Calculated properties

Ni2RhSc (P4/mmm, #123), at the lattice parameters of ScRhPt2 by MS-B86bl => density of states within about 0.2 eV of the Fermi level 0.773 states/eV per atom, mean Fermi velocity 3.284 10⁵ m/s, spin polarisation near the Fermi level -36.30 %, largest spin moment on one atom 0.608 μB
SnAgSc2 (Fm-3m, #225) by GGA-PBEsol => density of states within about 0.2 eV of the Fermi level 1.095 states/eV per atom, mean Fermi velocity 1.893 10⁵ m/s, shear modulus (Hill average) 29.38 GPa, Young's modulus (Hill average) 79.24 GPa, elastic constant C11 101.3 GPa, elastic constant C12 80.20 GPa
Sc2N (R-3m) by vdW-DF-cx => density of states within about 0.2 eV of the Fermi level 0.836 states/eV per atom, energy relative to the P63mc structure 3.84 meV/atom
Ga5AsSb4 (R3m, #160) by r2SCAN+SOC => density of states within about 0.2 eV of the Fermi level 0.019 states/eV per atom
A15 AuTi3 by r2SCAN+D3(BJ)-ATM => density of states within about 0.2 eV of the Fermi level 0.883 states/eV per atom
Pt2BaAs (I-42d, #122) by OFR2 (remark: doubtful) => density of states within about 0.2 eV of the Fermi level 0.296 states/eV per atom
AlGeS2 (R-3m, #166), at the lattice parameters of AlSnS2 by OFR2 (remark: doubtful: the average over energy may be far from the value at the Fermi level itself, and can even change the other way) => density of states within about 0.2 eV of the Fermi level 0.374 states/eV per atom
Pt6AlGe (I-42m) by r²SCAN => density of states within about 0.2 eV of the Fermi level 0.495 states/eV per atom
ZnNa2O2 (R-3m, #166), at the lattice parameters of Na2NiO2 by r²SCAN => density of states within about 0.2 eV of the Fermi level 0.602 states/eV per atom
Cu3Au (P63/mmc, #194) by LDA => density of states within about 0.2 eV of the Fermi level 0.316 states/eV per atom
Ru7Nb (Cmm2, #35) by r2SCAN+SOC => density of states within about 0.2 eV of the Fermi level 0.852 states/eV per atom
AlTiRu (I4mm, #107), [110], [001] shear strain component = +4.5% by PBEsol+SOC => density of states within about 0.2 eV of the Fermi level 0.969 states/eV per atom, largest spin moment on one atom 0.418 μB, largest orbital moment on one atom, in size 0.004 μB
Mo2WTaP4 (Pmm2, #25) by MS-PBEl => density of states within about 0.2 eV of the Fermi level 0.430 states/eV per atom
Cu2YLaGe2 (P-3m1, #164) by rev-vdW-DF2 => density of states within about 0.2 eV of the Fermi level 0.334 states/eV per atom
Au2CuTa4 (Cmmm, #65), at the lattice parameters of Ta4CuNi2 by r2SCAN+rVV10 => density of states within about 0.2 eV of the Fermi level 0.582 states/eV per atom
Al4InRh5 (P4/mmm, #123) by r²SCAN => density of states within about 0.2 eV of the Fermi level 0.263 states/eV per atom
CuIr2La2 (Immm, #71) by rev-vdW-DF2 => density of states within about 0.2 eV of the Fermi level 0.625 states/eV per atom
Zr2FeIn (P4/mmm) by AM05 (remark: doubtful: it relaxed to a cell whose proportions differ from the given one's by over 8%) => density of states within about 0.2 eV of the Fermi level 1.019 states/eV per atom, mean Fermi velocity 2.397 10⁵ m/s, largest spin moment on one atom 0.000 μB
Ni5Mo (Cmmm, #65), at p = 2 GPa by r²SCAN => density of states within about 0.2 eV of the Fermi level 0.868 states/eV per atom
L10 CuAu, ε_[100] = -1%, uniaxial by r2SCAN+SOC => density of states within about 0.2 eV of the Fermi level 0.263 states/eV per atom, mean Fermi velocity 9.926 10⁵ m/s, energy relative to the unstrained cell 0.642 meV/atom, uniaxial stress, positive in tension -1.614 GPa
Pb3Ge5 (Amm2, #38), +0.75% (010) biaxial strain by WC => density of states within about 0.2 eV of the Fermi level 0.213 states/eV per atom
ZrPt2S4Te2 (P3m1, #156) by vdW-DF3-opt2 => density of states within about 0.2 eV of the Fermi level 0.242 states/eV per atom
Y3IrPd2Al3 (P-62m) by TM => density of states within about 0.2 eV of the Fermi level 0.674 states/eV per atom
Ti4InGeC2 (P-6m2) by r²SCAN => density of states within about 0.2 eV of the Fermi level 0.395 states/eV per atom
Al2Ru3W (P4/mmm, #123), -2% (100) biaxial strain by r²SCAN => density of states within about 0.2 eV of the Fermi level 0.432 states/eV per atom, mean in-plane stress, positive in tension -7.692 GPa
ZnRu2W (P4/mmm, #123) by vdW-DF3-opt1 => density of states within about 0.2 eV of the Fermi level 0.548 states/eV per atom, mean Fermi velocity 3.781 10⁵ m/s
Ni2ZrSr (P4/mmm, #123) by MS0 => density of states within about 0.2 eV of the Fermi level 0.632 states/eV per atom, mean Fermi velocity 3.811 10⁵ m/s
Ge2SiC (P-4m2, #115), at p = 12 GPa by GGA-PBEsol => density of states within about 0.2 eV of the Fermi level 0.061 states/eV per atom
WTa2CN2 (Pm, #6) by HSE03+SOC => density of states within about 0.2 eV of the Fermi level 0.109 states/eV per atom
Zn2Pd2La4BC (I4/mmm, #139), ε_[100] = -1.2%, uniaxial by GGA-PBEsol => density of states within about 0.2 eV of the Fermi level 0.668 states/eV per atom, energy relative to the unstrained cell 0.497 meV/atom, uniaxial stress, positive in tension -0.556 GPa
NiGe (nickel germanide) (I41/amd, #141) by GAM => density of states within about 0.2 eV of the Fermi level 0.652 states/eV per atom, mean Fermi velocity 4.290 10⁵ m/s
TiWCu (I4mm) by vdW-DF2 => density of states within about 0.2 eV of the Fermi level 1.239 states/eV per atom, mean Fermi velocity 2.419 10⁵ m/s